According to ωB97M-V/SMD//B3LYP-D4, the second transition state in the aqueous cleavage of the Ge-Ge bond of Ge(GeH3)2(OH)-GeH3 (a cluster model of germanium) by HF2⁻ (3 further explicit waters, etchant at 1 mol/L, direct path with no adduct; at this point: 3 H transfers) has an intrinsic atomic orbital charge on the central Ge of 0.93 e and an intrinsic atomic orbital charge on the leaving Ge of -0.08 e.